Computed values

Within DFT (r2SCAN), V12Fe5B2 in No. 65 is found to have a net spin moment of 0.1 μB per atom. Within r2SCAN+rVV10, MgCd2As2 in No. 164 is found to have a net spin moment of 0.0 μB per atom. Within r2SCAN+U, BaMo2TcO9 in P-3m1 is found to have a net spin moment of 0.0 μB per atom. MgPtMoO6 in No. 13 was studied in DFT (r2SCAN), where its net spin moment equals 0.0 μB per atom. Gd2MgO4 in Fd-3m was studied in DFT (r2SCAN), where its net spin moment equals 0.0 μB per atom. Within r2SCAN+rVV10, IrSb2O5 in No. 59 is found to have a net spin moment of 0.0 μB per atom. Within r2SCAN+rVV10, AgAt in No. 225 is found to have a net spin moment of 0.0 μB per atom. Within r2SCAN+U, Li2NiFe2O5 in No. 12 is found to have a net spin moment of 1.0 μB per atom. Within r2SCANh, BaSr4Lu2Bi4O18 in P21 is found to have a net spin moment of 0.0 μB per atom. Cu2IrO5 in P-3m1 was studied in DFT (r2SCAN), where its net spin moment equals 0.0 μB per atom. LiAgGeO2 in No. 82 was studied in DFT (r2SCAN), where its net spin moment equals 0.0 μB per atom. CuGe2O5 in No. 10 was studied in DFT (r2SCAN), where its net spin moment equals 0.0 μB per atom. Cr6B in No. 166 was studied in DFT (r2SCAN), where its net spin moment equals 0.0 μB per atom. Within DFT (r2SCAN), Zn2GeO3 in P-1 is found to have a net spin moment of 0.0 μB per atom. Cr5B in Cmcm was studied in DFT (r2SCAN), where its net spin moment equals 0.0 μB per atom. Cr3CP in No. 63 was studied in DFT (r2SCAN), where its net spin moment equals 0.0 μB per atom. AcCoO3 in C2/c was studied in r2SCAN+U, where its net spin moment equals 0.0 μB per atom. Within DFT (r2SCAN), CaRu2O5 in No. 63 is found to have a net spin moment of 0.0 μB per atom. Ba3RuO5 in P21/m was studied in DFT (r2SCAN) (remark: the magnetic order is undecided), where its net spin moment equals 0.2 μB per atom. Within r2SCAN+rVV10, Sc2Zr3S5 in No. 187 is found to have a net spin moment of 0.0 μB per atom. Within DFT (r2SCAN), Nd2ScGe2 in P4/mbm (remark: 4f moments left out) is found to have a net spin moment of 0.1 μB per atom. Within DFT (r2SCAN), Ag4CdFe2HfO8 in No. 12 is found to have a net spin moment of 0.0 μB per atom. Within DFT (r2SCAN), Ca3TiOS4 in Cm is found to have a net spin moment of 0.0 μB per atom. Within r2SCAN+U, PrCoO3 in Cmcm (remark: 4f moments left out) is found to have a net spin moment of 0.0 μB per atom. Within DFT (r2SCAN), Ag2Zn2SiO5 in No. 14 is found to have a net spin moment of 0.0 μB per atom. Within r2SCAN+rVV10, TeS7 in No. 4 is found to have a net spin moment of 0.0 μB per atom. Within r2SCAN+U, LaNi2NO5 in No. 12 (remark: the magnetic order is undecided) is found to have a net spin moment of 0.0 μB per atom. Within DFT (r2SCAN), Cs2AuSn in I-4c2 is found to have a net spin moment of 0.0 μB per atom. Within DFT (r2SCAN), Pd3Ga2O6 in No. 12 is found to have a net spin moment of 0.0 μB per atom. Within r2SCAN+U, ScVO3 in P63mc (remark: the magnetic order is undecided) is found to have a net spin moment of 0.4 μB per atom. Within r2SCAN+rVV10, Au2O3Se3S in No. 1 is found to have a net spin moment of 0.0 μB per atom. Within r2SCAN+rVV10, YTiF7 in No. 59 is found to have a net spin moment of 0.0 μB per atom.